DFT results

| Crystal | Space group | Case | measured | Theory | Remark | Result |
|---|---|---|---|---|---|---|
| GeSr2Te4 | Ama2, orthorhombic | P_Te (site 3 of 3), 1 in 16 | - | HSE | - | ΔE_sub 2.26 eV |
| B8 BaO | - | (11-20) surface plane, 15.0 Å film | BaO (Fm-3m): electron affinity 0.6 eV (approximate, oxide cathode, photoemission and absorption thresholds) | GGA-PBEsol | - | E_vac − E_CBM 0.84 eV |
| Hf3Si | I4/mmm, tetragonal | (100) surface plane, 6.2 Å film | - | r²SCAN | - | surface energy 1.78 J m⁻² |
| ordered TiTa0.5Nb0.5C2 | P4mm, tetragonal | - | - | r²SCAN | - | V/N 10.7 Å3/atom |
| BiLa2Rh2 | P4/mbm, tetragonal | - | - | GGA-PBEsol | - | V/N 23.0 Å3/atom |
| FeIr3 | P4/mmm | Bi substituting for Ir (site 2 of 2), 1 in 24 | - | MACE-MPA-0 (machine-learned potential) | - | ΔE_sub 2.26 eV |
| Pt5Te | C2/m | - | - | GGA-PBEsol | - | V/N 16.1 Å3/atom |
| BiI3Zn3 | Pm, monoclinic | - | - | HSE | - | calculated electronic band gap 1.12 eV |
| Zr3Rh2PdAl3 | P31m | Pt substituting for Rh, 1 in 6 | - | GGA-PBEsol | - | density of states within about 0.4 eV of the Fermi energy 0.485 states/eV per atom |
| GeRuSc2Si | C2/m, monoclinic | (010) surface plane, 4.0 Å film | - | GGA-PBEsol | - | density of states within about 0.2 eV of the Fermi energy 0.961 states/eV per atom |
| BaMg2O8P2 | R-3, rhombohedral | - | - | HSE | - | calculated max. energy gap near EF 7.446 eV; calculated ε(lowest unoccupied) − ε(highest occupied) 7.446 eV |
| Co2Ni3Al2 | C2/m | neutral O interstitial, 28-atom cell, from the pure elements | - | HSE | doubtful: it includes the strain energy of another functional's geometry | defect formation enthalpy ΔHf 0.00 eV |
| CuHgIS | Pna21, orthorhombic | neutral S_i, 32-atom cell, from the pure elements | - | LDA | doubtful: it includes the strain energy of another functional's geometry | defect formation enthalpy ΔHf 0.48 eV |
| InP | - | (100) film, about 14 Å thick, with Sb for the outermost P | - | LDA | - | E_vac − E_CBM 4.19 eV |
| FeNb2S6 | C2/m, monoclinic | - | - | r2SCAN+rVV10 | doubtful: it includes the strain energy of another functional's geometry | ΔEf -1.00 eV atom⁻¹ |
| CaClO | - | neutral Va_O in a sheet, 24-atom cell | - | LDA | - | valence band maximum below the vacuum level 7.87 eV |
| ordered ZnS0.2Se0.6Te0.2 | R3m, rhombohedral | As_S, 1 in 4 | - | r²SCAN | - | ΔE_sub 1.93 eV |
| CsIn3 | I-4m2, tetragonal | Ge_In (5-fold site), 11.1% Ge | - | r²SCAN | - | calculated ε(lowest unoccupied) − ε(highest occupied) 0.000 eV |
| MgScZr2 | Pmm2, orthorhombic | - | - | GGA-PBEsol | - | ΔEf 0.02 eV atom⁻¹ |
| C3Hf4N3Nb2 | P2/m, monoclinic | neutral Va_Nb (next to 4 C and 2 N), 24-atom cell | - | r²SCAN | - | density of states within about 0.4 eV of the Fermi energy 0.201 states/eV per atom |
| Al2OSe2 | Imm2, orthorhombic | - | - | MACE-MPA-0 (machine-learned potential) | - | V/N 23.7 Å3/atom |
| Hf2Ta3 | C2/m, monoclinic | (001) surface plane, 5.8 Å film | - | r²SCAN | - | density of states within about 0.2 eV of the Fermi energy 1.194 states/eV per atom |
| Ru5V3 | Pbam, orthorhombic | (100) surface plane, 13.0 Å film | - | HSE12s | - | density of states within about 0.2 eV of the Fermi energy 0.361 states/eV per atom |
| C4NTi4W | R-3m, rhombohedral | neutral Va_C (next to 3 Ti and 3 W), 40-atom cell, from the pure elements | - | r²SCAN | - | defect formation enthalpy ΔHf 0.10 eV |
| NiV | P4/nmm, tetragonal | (001) surface plane, 10.8 Å film | - | r2SCAN+rVV10 | - | surface energy 3.31 J m⁻² |
| BaI4 | P-1 | (100) surface, 11.5 Å film | - | GGA-PBEsol | - | surface energy 0.15 J m⁻² |
| Nb4InGaC2 | P-6m2 | neutral In vacancy, 32-atom cell | - | HSE | - | density of states within about 0.4 eV of the Fermi energy 0.361 states/eV per atom |
| Na2O6TeTi | R-3, rhombohedral | (11-20) surface plane, 5.4 Å film | - | HSE | - | surface energy 0.80 J m⁻² |
| Au2CuNiSn2 | Immm, orthorhombic | (001) surface plane, 12.7 Å film | - | GGA-PBEsol | - | surface energy 0.86 J m⁻² |
| Au3Zr | Pmmn, orthorhombic | (100) surface plane, 4.8 Å film | - | mBEEF | doubtful: it includes the strain energy of another functional's geometry | surface energy 1.03 J m⁻² |
| GaIn8Pt3 | Pm-3m, cubic | neutral In_Pt, 24-atom cell, from the pure elements | - | rSCAN | doubtful: it includes the strain energy of another functional's geometry | defect formation enthalpy ΔHf 2.23 eV |
| O4WZn | P21/c, monoclinic | (001) surface plane, 5.1 Å film | - | GGA-PBEsol | - | E_vac − E_CBM 4.58 eV |